First-principles data

Q: What does PBEsol on r2SCAN+rVV10 geometries give for TiO2:Bi,Ta (rutile, 1 Bi_Ti + 1 Ta_Ti in 16 f.u.) (lowest in energy of the arrangements tried, relaxed to σ_ij = 0, P1 space group, indexed on the ideal rutile cell with a ≤ b) (remark: not checked against measurements; the rutile cell can't hold a distortion that may lower it)?
A: The mean Ti Born charge Z* parallel to a is 6.17 e, the bb component of the Born effective charge tensor averaged over Ti sites is 6.18 e, the site-averaged BEC of Ti along c is 7.35 e, the mean Bi Born charge Z* parallel to a is 4.91 e, the bb component of the Born effective charge tensor averaged over Bi sites is 4.90 e and the site-averaged BEC of Bi along c is 6.21 e.